Computed values

Calculations on the reaction HfFCl₃(g) → HfFCl₂(g) + Cl(g) with B2GP-PLYP-D3(BJ)//ωB97X-D3(BJ) (remark: not checked against measurements) yield a BDE(0 K) of 5.26 eV.
Calculations on the gas-phase reaction Zn(OMe)2 + NH3 → Zn(NH2)(OMe) + MeOH with ωB97M-V//PBE0-D3(BJ) (remark: not checked against measurements; the saddle lies below the separated products; the reactants first form a complex; the barrier from the reactants' complex may be much higher) yield a ΔH^‡ at 298 K for one step, referenced to isolated reactants of -9.0 kJ mol⁻¹, a GTS − ΣG(separated reactants) at 298 K and 1 bar, one step of 34 kJ mol⁻¹, a GTS − ΣG(separated reactants) at 500 K and 1 bar, one step of 65 kJ mol⁻¹ and a GTS − ΣG(separated reactants) at 700 K and 1 bar, one step of 95 kJ mol⁻¹.
Calculations on NO adsorbed on Si-terminated tetragonal WSi₂(112) (supercell area of 1.24 nm²) with rev-vdW-DF2 (remark: not checked against measurements; the surface itself rearranges; at best metastable in rev-vdW-DF2) yield a mean adsorption energy per adsorbate at 6.4 per nm² (negative values mean binding) of -2.65 eV, a mean adsorption energy per adsorbate at 7.2 per nm² (negative values mean binding) of -2.57 eV and a mean adsorption energy per adsorbate at 9.6 per nm² (negative values mean binding) of -2.18 eV.
With GGA-PBEsol, we obtain for Pca2₁ ZrO₂ ((111) film at -2% in-plane biaxial strain, single-domain switching via the tetragonal structure) (remark: not checked against measurements) a polarization switching barrier of 33.0 meV per formula unit and a ferroelectric polarization Ps along c, half of the total reversal 2P_s of 58.6 μC cm⁻².
Calculations on the reaction Si-O + H2O → Si-OH + H-O of one molecule with one Si-O bond in amorphous SiOCN with 11 at.% H (Si₄₀O₄₀N₁₈C₁₀H₁₄ model) (arithmetic mean across 3 typical bonds) with r2SCAN on r2SCAN+rVV10 geometries (remark: the same calculation in r2SCAN+rVV10 missed its lab check on reaction energies; the glass is a bond-switching model; at some sites the attacked bond doesn't fully break) yield an overall reaction energy from the free gas molecule and guest-free glass to the product (negative if downhill) of 1.15 eV.
Calculations on an O atom (bonded to 4 Ga; to 3 Ga without the defect; 2.64 Å from the defect) at an O vacancy holding one H (charge -1; as H on metal; the missing O was bonded to 3 Ga; nearest metals Ga at 1.5 Å, Ga at 1.6 Å, Ga at 2.1 Å, Ga at 2.7 Å and Ga at 3.4 Å) in amorphous In-Ga-Zn oxide (In:Ga:Zn = 1:4:1) with r²SCAN (remark: such values missed their lab check; a learned potential made the glass; metals trap two of the electrons, and in HSE06 such forms are almost never as stable as charge +1) yield a C_Q (e²qQ/h) of ¹⁷O of 2.42 MHz and an asymmetry parameter of the nuclear quadrupole interaction of 0.57.
With r²SCAN, we obtain for an O vacancy in the interfacial region of orthorhombic Hf₀.₅Zr₀.₅O₂(100) on amorphous SiO₂ (z = 1.9 Å into a-SiO₂ (z = 0 at interface 1), bonding neighbors: 2 Si) (remark: one site in one model; the defect moves or rebonds away from this site; a nearby site is lower; a lower state of another sort isn't counted; not converged with the cell's size; the same calculation in HSE06 missed its lab check) a U_eff (q = +1) of -2.03 eV.
Calculations on the reaction F* + H* → HF (ligand's removal by adsorbed hydrogen; following HF → F* + H*) on bare Cu(111) (0.88 nm² cell) with rev-vdW-DF2//r2SCAN+rVV10 (remark: not checked against measurements) yield a reaction energy ΔEr to the isolated products of 0.31 eV, an E_rxn, adsorbed final state, no desorption of 0.18 eV and an energy required to desorb the gaseous product of 0.13 eV.
With r²SCAN, we obtain for a substitutional nitrogen impurity (N_O) in an amorphous oxide of In and Ga in the atomic ratio 3:1 (charge -1, as a nitride ion, with N bonded to In at 2.06 Å, In at 2.09 Å, In at 2.11 Å) (remark: a learned potential made the glass; in a larger cell the conduction band may take its electrons) a highest harmonic wavenumber of the defect with the host atoms frozen of 662 cm^-1 and a Bader charge of that N of -1.45 e.
With binary-encounter-Bethe (BEB) theory on Hartree-Fock orbitals with an ωB97M-V threshold, we obtain for gaseous GaCl3(OH2) (name: aquatrichlorogallium) (remark: not checked against measurements) a peak total electron-impact ionisation cross-section of 13.7 Å² and an electron energy at the peak of the ionisation cross section of 76 eV.
With scalar-relativistic CCSD(T), we obtain for an isolated B⁰–Ge⁰ atom pair (state: lowest found, energy reference: free atoms) (remark: not checked against measurements) an interatomic potential energy U(r) at r = 0.1 Å of 11157.8 eV, an interatomic potential energy U(r) at r = 0.125 Å of 7735.0 eV, an interatomic potential energy U(r) at r = 0.15 Å of 5590.6 eV, an interatomic potential energy U(r) at r = 0.2 Å of 3171.3 eV, an interatomic potential energy U(r) at r = 0.25 Å of 1966.1 eV and an interatomic potential energy U(r) at r = 0.3 Å of 1313.4 eV.
With ωB97M-V//r2SCAN+rVV10, we obtain for the reaction Ga(C2H5)3(g) + H* → Ga(C2H5)2* + C2H6(g) (exchange with a surface group; the molecule's C atom bonds to the surface group's H atom, and the rest of the molecule stays on the surface) at a surface P atom on H-covered 2×2 InP(001) surface (one H per dimer, 1.39 nm² cell) (remark: not checked against measurements) an energy of adsorption before reaction, with negative values for bound states of -1.32 eV, a net reaction energy including product desorption, from separated reactants to separated products of -1.53 eV and a reaction energy ΔE, separated reactants → adsorbed products (before desorption) of -1.48 eV.
With PBE0-D3(BJ), we obtain for gaseous GeMe3(SH) a central-atom-to-ligand Ge-C distance of 1.946 Å, a central-atom-to-ligand Ge-S distance of 2.242 Å, an intrinsic atomic orbital partial charge on the central germanium of 0.97 e and a Bader partial charge on the Ge centre of 1.59 e.
With HSE, we obtain for an yttrium-on-hafnium substitution in hafnon (HfSiO₄) a shortest Y–O separation, defect charge +1 of 2.13 Å, an Y dopant offset from the lattice site at q = +1 of 0.21 Å, a shortest Y–O separation, defect charge -1 of 2.21 Å and an Y dopant offset from the lattice site at q = -1 of 0.00 Å.
With r2SCAN on r2SCAN+rVV10 geometries, we obtain for the adsorbed product of the step Co(C5H5)(CO)* → Co(C5H5)* + CO* (earlier: CoCp(CO)2 dissociates at its bond to CO) on bare Mo(110) surface (at a coverage of 0.89/nm²) (remark: the product may have lower forms) an adsorbate-modified work function of 4.37 eV.
Calculations on one Cu atom on free-standing monolayer 1H-TaS2 with two S vacancies, one in each face and as close as they can be with r2SCAN+rVV10 on rev-vdW-DF2 geometries (remark: this method missed its lab check; noisy, as this method makes the sheet falsely magnetic) yield a binding energy at the global-minimum site with respect to the free atom, positive if bound of 3.90 eV, an ETS (through-sheet penetration, free atom = 0) of -3.00 eV, a ΔE at the most stable site, relative to an adatom on the defect-free sheet of -0.65 eV and an energy relative to an adatom on the pristine sheet at the transition state for passing through of 0.24 eV.